{"compound": "intermetallic TaMnIrAl", "space_group": "F-43m", "method": "LDA", "lattice parameter along the a axis [angstrom]": 6.022, "density ρ [g cm⁻³]": 13.84, "nearest-neighbor distance averaged over all atoms [angstrom]": 2.608, "minimum nearest-neighbour distance [angstrom]": 2.608}
{"compound": "diamond-cubic Ge", "space_group": "Fd-3m", "method": "PBEsol", "lattice parameter along the a axis [angstrom]": 5.687, "measured": "a = 5.66 Å (298 K)"}
{"compound": "sodium iron arsenide (NaFeAs)", "space_group": "P4/nmm", "system": "Co at the Fe position, 1 out of 8", "method": "PBEsol", "lattice parameter along the a axis [angstrom]": 3.875, "cell parameter along the c axis [angstrom]": 6.813, "average of the 4 shortest interatomic distances from the doping site [angstrom]": 2.320, "change in cell volume per atom [%]": -0.094}
{"compound": "Pb5S4Se", "space_group": "R-3m", "method": "PBE", "lattice parameter along the a axis [angstrom]": 4.274, "cell parameter along the c axis [angstrom]": 52.35, "density ρ [g cm⁻³]": 7.478, "nearest-neighbor distance averaged over all atoms [angstrom]": 3.014, "minimum nearest-neighbour distance [angstrom]": 3.005}